DFT results

## PtAl2 (No. 225), freestanding (110) thin film (t = 2.92 nm), 14 atomic layers, 300 K, current along [1-10], by projection on atomic spheres
r2SCAN meta-GGA results
percentage of ballistic conductance due to states more than 75% localized within 5 Å of the surface: 3 %

## TaAs (No. 109), freestanding (001) thin film (t = 2.93 nm), 20 atomic layers, unlike faces with the top one Ta-terminated, 300 K, current along the less conductive in-plane <100> axis, by projection on atomic spheres
r2SCAN meta-GGA results
remark: magnetic here, unlike the bulk, perhaps spuriously
percentage of ballistic conductance due to states more than 75% localized within 5 Å of the surface: 39 %

## TiSi2 (No. 70), freestanding (010) thin film (t = 3.09 nm), with a the shortest axis and c the longest, 45 atomic layers, both faces Si-terminated and cut 0.72 Å above the next Ti layer, 300 K, current along [100], by projection on atomic spheres
r2SCAN meta-GGA results
percentage of ballistic conductance due to states more than 75% localized within 5 Å of the surface: 4 %